DFT results

Q: What does rVV10 give for Ti4S5Te3 [P3m1] (ε_[11-20] = -1.2%, uniaxial) (remark: without LO-TO splitting)?
A: The maximum zone-center phonon frequency (no LO-TO splitting) is 348 cm⁻¹.

Task: estimate the hybrid DFT (HSE06) result for ZrAlSe [P4/nmm].
Answer: D(E) averaged from about 0.2 eV below to about 0.2 eV above EF 0.279 states/eV per atom

Q: What does DFT-PBEsol give for Nb2Pd [Fmmm] (biaxial ε∥ = +0.5%, (100) plane) (remark: without LO-TO splitting)?
A: The maximum zone-center phonon frequency (no LO-TO splitting) is 228 cm⁻¹.

Task: estimate the PET-OMAD-S (machine-learned potential) result for SrAgTeCl [P4/nmm].
Answer: lowest Γ-point phonon frequency excluding acoustic modes (imaginary reported as negative) 26.74 cm⁻¹

Q: What does DFT-PBEsol give for NaScAg2Cl6 [R3] (+1.5% biaxial strain in the (0001) plane)?
A: The strain energy Es is 1.405 meV/atom and the average in-plane normal stress (+ tensile, − compressive) is 0.652 GPa.

Task: estimate the DFT-PBEsol result for HfMo3C2N2 [P-3m1].
Answer: mean atomic volume 10.5 Å³/atom

Task: estimate the DFT (r2SCAN) result for lutetium pyrogermanate (Lu2Ge2O7) [C2/m] (remark: without LO-TO splitting).
Answer: maximum zone-center phonon frequency (no LO-TO splitting) 986 cm⁻¹

Task: estimate the DD-RSH-CAM result for KLiTa2O6 [Fm-3m].
Answer: calculated band-gap energy 4.59 eV

Task: estimate the PET-OMat-S (machine-learned potential) result for Hf2ZrN [Immm] (remark: without LO-TO splitting).
Answer: maximum zone-center phonon frequency (no LO-TO splitting) 557 cm⁻¹

Task: estimate the MACE-MPA-0 (machine-learned potential) result for KBaRu2O6 [Pmmm] (remark: without LO-TO splitting).
Answer: maximum zone-center phonon frequency (no LO-TO splitting) 601 cm⁻¹

Q: What does DFT-PBEsol give for MnAlSn [I4mm] (remark: without LO-TO splitting)?
A: The maximum zone-center phonon frequency (no LO-TO splitting) is 368 cm⁻¹.

Q: What does hybrid DFT (HSE06) give for CdZrSeO6 [P312] (at the lattice parameters of CdTiSeO6)?
A: The calculated minimum direct band gap is 3.885 eV.